{"formula": "Y-Hf-Co-Hg compound Y3Hf3CoHg2", "sg": "Amm2", "xc": "PET-OMat-S (machine-learned potential)", "arithmetic mean of the Voigt and Reuss shear moduli [GPa]": 21.25, "Young's modulus E in the Hill approximation [GPa]": 57.62}
{"formula": "titanium iridium silicide Ti3IrSi4", "sg": "Pm", "xc": "MACE-MPA-0 (machine-learned potential)", "arithmetic mean of the Voigt and Reuss shear moduli [GPa]": 61.50, "Young's modulus E in the Hill approximation [GPa]": 161.3, "νH": 0.311, "polycrystalline longitudinal sound velocity [km/s]": 5.869, "isotropic aggregate VS [km/s]": 3.072, "Debye temperature ΘD from the average sound velocity [K]": 421.7}
{"formula": "α-CsPbI3", "sg": "Pm-3m", "xc": "MACE-MPA-0 (machine-learned potential)", "arithmetic mean of the Voigt and Reuss shear moduli [GPa]": 7.00, "Young's modulus E in the Hill approximation [GPa]": 18.34, "c11 [GPa]": 36.17, "c12 [GPa]": 5.95, "c44 [GPa]": 3.94, "νH": 0.309}
{"formula": "sodium platinum sulfide NaPt2S3", "sg": "R-3m", "xc": "MACE-MPA-0 (machine-learned potential)", "arithmetic mean of the Voigt and Reuss shear moduli [GPa]": 12.69, "Young's modulus E in the Hill approximation [GPa]": 34.48, "c11 [GPa]": 95.82, "c12 [GPa]": 37.61, "c13 [GPa]": 26.15, "c33 [GPa]": 38.48}